[PBEsol on r²SCAN+rVV10 geometries] bulk rock salt (Fm-3m) AlN (remark: not checked against measurements): energy relative to bulk wurtzite (P63mc) = 207.2 meV per cation
[DD-r²SCAN] hafnon (hafnium silicate), v_Si, net magnetization 1 μB (q = -1), 2 μB (q = -2), metastable geometry for q = -2 (remark: one charge is never the lowest (negative U); such values missed their lab check): vertical transition energy for radiative electron capture, initial charge state -1 = 0.68 eV, optical ionization energy (vertical) for electron detrapping from charge -2 = 2.97 eV, vertical luminescence energy for valence-band hole capture, initial defect charge -2 = 5.61 eV, Franck-Condon photoionization energy for hole release from charge -1 = 7.91 eV
[ωB97M-V//r²SCAN+rVV10] amorphous SiO2 with 4.1 OH per nm², (cyclopentadienyl)tris(dimethylamido)hafnium adsorbed on a full inhibitor layer of butanoic acid (bound by nPrCOOH + OH* → C4H7O2* + H2O; 3.4 per nm²), less one molecule per cell,, 1.45 nm² cell (remark: not checked against measurements; one patch of a glass that a learned potential made; the slab has a lower form): ΔE_ads for the molecularly adsorbed state (negative = stable) = -1.31 eV
[ωB97X-D3(BJ)] reactant complex for gas-phase oxidative addition of HI to Co(CO)3 to give CoHI(CO)3, doublet state: interatomic distance R(I-H) for the bond cleaved during the reaction = 1.62 angstrom, iodine-hydrogen bond order from Mayer analysis for the bond that the reaction breaks = 0.95, separation of the cobalt and iodine atoms between which the reaction forms a bond = 2.53 angstrom, MBO(Co–I) for the bond formed during the reaction = 0.55, separation of the cobalt and hydrogen atoms between which the reaction forms a bond = 3.35 angstrom, MBO(Co–H) for the bond formed during the reaction = 0.00